Calculated properties

- SiH2Cl2 on an a-Ta2O5 surface with an OH density of 4.7 nm⁻², coverage 0.79 per nm², intact: r2SCAN+rVV10 (remark: one small patch, and a learned potential made the glass; the surface is metastable, as it has a lower form; at best metastable, as a reacted form is lower in r2SCAN+rVV10) shortest Si_ads–O_surf bond distance 1.85 angstrom, shortest donor-H-to-acceptor distance in O-H···Cl hydrogen bonds from the surface 1.91 angstrom, largest-magnitude change in Si-Cl bond length on adsorption (signed) 0.309 angstrom, largest-magnitude change in Si-H bond length on adsorption (signed) -0.004 angstrom
- orthorhombic PdSi [Pnma], freestanding 0.69 nm thick membrane with (010) surface orientation, made, 4 atomic layers: PBEsol + non-self-consistent spin-orbit coupling on rescaled r2SCAN geometries density of states at the Fermi level 0.298 states/(eV atom)
- gas-phase reaction MoCp2 + SiF(OH)(OSiH3)2 → MoH(OSiF(OSiH3)2)Cp2, second reactant: a molecular model of a silanol beside a fluoride; surface modeled: silica: ωB97X-D3(BJ) distance in the product between the formerly bonded H and O atoms 2.46 angstrom, Mayer bond order of the broken H-O bond in the product 0.00, length of the new molybdenum–hydrogen bond in the reaction product 1.66 angstrom, Mayer bond order of the product's new molybdenum–hydrogen bond 0.82, length of the new molybdenum–oxygen bond in the reaction product 2.08 angstrom, Mayer bond order of the product's new molybdenum–oxygen bond 0.58
- non-crystalline In–Ga–Zn oxide with [In]:[Ga]:[Zn] = 2:1:2, Zn atom (bonded to 5 O at 1.96 to 2.20 Å), defect-free, quenched sample 7: r2SCAN (remark: such values missed their lab check; a learned potential made the glass) ⁶⁷Zn quadrupole coupling constant (C_Q) 10.8 MHz, asymmetry parameter η of the electric field gradient tensor 0.88
- transition state of the first step in aqueous-phase Ti-O cleavage of the TiO2 model compound Ti(OH)2F-OTi(OH)3 by F⁻, 3 further explicit waters, etchant at 1 mol/L, a path on which the metal first binds the new group; at this point: Ti-F forms: ωB97M-V/SMD//B3LYP-D4 WBI of the Ti–O bond to the leaving group 1.15, Ti-F WBO (bond being formed) 0.07
- Si2H6 adsorbed on a free monolayer of WSe2, coverage 0.66 per nm², intact: r2SCAN+rVV10 VL shift upon adsorption 0.00 eV
- Σ3 [1-10] symmetric tilt boundary on (112) planes in IrAl with the CsCl structure, pulled along its normal at 0 K with the lateral lattice held, 40-site bicrystal 4.2 Å across at its narrowest with boundaries 12 Å apart: r2SCAN (remark: not checked against measurements) σ_ideal/σ_ideal,bulk − 1, bulk pulled the same way in its primitive cell -12.0 %
- bare monoclinic ZrO2(001), etch step *ZrF + HF(g) → *ZrF-F + H (on 1 O), where F is shared with Zr (HF splitting its H-F bond; once the site has reacted with 1 HF), 1.07 nm² cell: HSE06-D3(BJ)//r2SCAN+rVV10 (remark: not checked against measurements; the surface is metastable, as it has a lower form) adsorption energy ΔE_ads of the unreacted species (more negative = more strongly bound) -0.70 eV, reaction energy from separated reactants to product -2.46 eV
- AlN, Al_i, charge +3, Cs symmetry, local vibrational mode: the highest of 2, mostly of atoms other than the defect's Al: r2SCAN (remark: may lie within the host's longitudinal optical band) mode kinetic energy fraction on the larger contributor of 2 nearby N atoms 0.36, normalised kinetic energy distribution (KED) weight in the mode for a neighbouring Al atom 2.44 Å away from the defect's Al 0.15, mode kinetic energy fraction on N at 1.82 Å from the defect's Al 0.10, normalised kinetic energy distribution (KED) weight of the N atom contributing less to the mode out of 2 nearby 0.07, kinetic energy distribution (KED) fraction of the mode for Al at 2.40 Å from the defect Al (higher-share atom of 2) 0.04, fraction of the mode's kinetic energy localized on the defect's Al atom 0.03
- amorphous In-Ga-O with In:Ga = 1:2, O atom (neighbours Ga at 1.91 Å (which has 4 O), Ga at 1.92 Å (4 O), In at 2.26 Å (5 O); 1.64 Å from the defect) at an O vacancy (charge +2; the missing O was bonded to 3 Ga; nearest metals Ga at 1.9 Å, Ga at 2.1 Å, Ga at 2.4 Å, Ga at 3.1 Å and In at 3.3 Å): LAK with a full core hole on r2SCAN geometries (remark: such values missed their lab check; a learned potential made the glass) O K-edge XAS onset shift vs. the same atom in the defect-free structure 0.81 eV, O K-edge XANES centroid shift (same atom, with defect minus without) -0.07 eV
- reconstructed, unterminated β-Si3N4(0001) slab, one impact of a neutral 25 eV Br atom, incident along the normal, on a line that passes 1.78 Å from N 0.8 Å below the top and 0.46 Å from Si 1.9 Å below the top, slab at 0 K, depths below the host's highest atom, negative above it: r2SCAN molecular dynamics (remark: one trajectory, not a mean) nearest-neighbor distance of the projectile at t = 54.4 fs 2.18 angstrom, nearest-neighbor distance of the projectile at t = 95.7 fs 2.42 angstrom, nearest-neighbor distance of the projectile at t = 193.9 fs 2.82 angstrom, nearest-neighbor distance of the projectile at t = 309.4 fs 2.14 angstrom, nearest-neighbor distance of the projectile at t = 443.6 fs 2.31 angstrom, nearest-neighbor distance of the projectile at t = 575.5 fs 2.34 angstrom
- splitting of surface-bound SiCl2SiCl3 into surface-bound SiCl3 and SiCl2 on the Si-terminated (210) face of HfSi (b shortest, a longest): rev-vdW-DF2 (remark: this method missed its lab check; the saddle is mainly another motion than the bond's breaking; further bonds break past the saddle) intrinsic activation energy of the surface step, from the adsorbed reactant 0.82 eV
- gas-phase oxidative addition Rh(hfac)(CO)2 + SiH2Cl2 → Rh(SiH2Cl)(hfac)Cl(CO)2, hfac: hexafluoroacetylacetonate: ωB97M-V//ωB97X-D3(BJ) Eckart-barrier tunneling enhancement factor at the highest saddle point at 100 °C 1, Eckart-barrier tunneling enhancement factor at the highest saddle point at 200 °C 1, Eckart-barrier tunneling enhancement factor at the highest saddle point at 300 °C 1, Eckart-barrier tunneling enhancement factor at the highest saddle point at 400 °C 1
- TaSi2 [P6222], C40 structure, in shear on (0001) along [01-10], other stresses relaxed: PBEsol true stress in shear at 18.7% strain 20.5 GPa, true stress in shear at 19.8% strain 20.5 GPa, true stress in shear at 21% strain 19.7 GPa
- adsorbed Al(CH3)2 on the Al-terminated (001) surface of θ-CuAl2 with a hexafluoroacetylacetonate (hfac) precoverage of 2.2 per nm², 1.83 nm² cell, hfac: hexafluoroacetylacetonate: optB88-vdW//rev-vdW-DF2 (remark: the same calculation in rev-vdW-DF2 missed its lab check on clean surfaces; the layer rearranges into a lower form than its reference; the layer has a lower arrangement that the search missed; the search may have missed a lower arrangement of the layer; the clean surface's cell may differ in width) change in adsorbate binding energy from the clean surface (positive = weakened, negative = strengthened) -0.14 eV
- wurtzite GaN [P63mc], Mg on Ga's site next to interstitial F, charge -1, spin 1/2, about Cs symmetry, nucleus: Ga with 4 N at 1.95 to 1.96 Å, 2.7 Å from the atom with the most spin: DD-PBE0 on HSE06 geometries (remark: the isotropic part lacks core polarization) isotropic hf interaction constant a of ⁶⁹Ga -22.1 MHz, ⁶⁹Ga anisotropic hyperfine parameter b (A∥ = a + 2b) 0.72 MHz